Calculated properties

crystal; system; functional; remark; result
amorphous In-Zn oxide (In:Zn = 1:5); "Zn atom (bonded to 4 O; 3.60 Å from the defect) at an O vacancy holding one H (charge -1; as H on metal; the missing O was bonded to 2 In and 1 Zn; nearest metals In at 1.7 Å, Zn at 1.8 Å, In at 2.6 Å, Zn at 2.8 Å and In at 3.0 Å)"; r2SCAN meta-GGA; "not checked against measurements; a learned potential made the glass; it may ionize in a larger cell; metals trap two of the electrons, and in HSE06 such forms are almost never as stable as charge +1; without the cell's charged background, about 0.2 eV higher per unit of positive charge; with the core hole its sign may differ"; "Zn 1s binding energy shift in the initial-state approximation, relative to the Zn mean in the pristine film -0.07 eV; ΔEB(Zn 1s, initial state) with respect to the same site in the defect-free cell 0.00 eV"
the gas-phase dissociative electron attachment e⁻ + CoCp(CO)(thf) → Co(CO)(thf)⁻ (as loosely held pieces) + Cp; thf: tetrahydrofuran; B2GP-PLYP-D3(BJ)//ωB97X-D3(BJ); "not checked against measurements; a ground state's spin is unsure; spin-contaminated"; 0 K thermochemical threshold energy 2.66 eV